{"formula": "a C dangling bond (backed by three Si, a C adatom on the hollow site) near the interface of SiO2 on the polar faces of 4H-SiC (model 4)", "case": "0.5 Å into the amorphous SiO2 from interface 1, the Si face, (0001), of 4H-SiC against SiO2, total charge 0, reaction: C• + H2 → C-H + H", "xc": "HISS + transition-state theory with a kT/h prefactor", "remark": "one path at one site in one model; the released atom ends up bonded, not free; the same calculation in HSE06 missed its lab check", "log10(kf/s⁻¹) with zero-point energy correction at 125 °C": 7.4, "log10(kf/s⁻¹) with zero-point energy correction at 400 °C": 9.9, "base-10 logarithm of the reverse rate constant (s⁻¹) including zero-point energy at 125 °C": -22.6, "base-10 logarithm of the reverse rate constant (s⁻¹) including zero-point energy at 400 °C": -7.9}
{"formula": "silicon dangling bond with two Si neighbors and one O neighbor, near the interface between Si(001) and SiO2", "case": "1.2 Å into the Si from interface 1, total charge 0, reaction: Si-H + H2O → Si-OH + H2", "xc": "r²SCAN + transition-state theory with a kT/h prefactor", "remark": "one path at one site in one model; not checked against measurements", "log10(kf/s⁻¹) with zero-point energy correction at 125 °C": -1.5, "log10(kf/s⁻¹) with zero-point energy correction at 400 °C": 4.6}